Calculated properties

Task: estimate the r2SCAN meta-GGA result for Fe$_5$B$_3$ (space group #140).
Answer: E$_{form}$ -0.24 eV/atom

Q: What does HSE06 hybrid DFT give for KZnAs (space group #194)?
A: The E$_{form}$ is -0.55 eV/atom.

Task: estimate the r²SCAN+rVV10 result for InSiTe$_3$ (space group #162).
Answer: E$_{form}$ -0.30 eV/atom

Q: What does r2SCAN meta-GGA give for Mg$_{16}$Hf$_7$NbO$_{32}$ (space group #12)?
A: The E$_{form}$ is -3.18 eV/atom.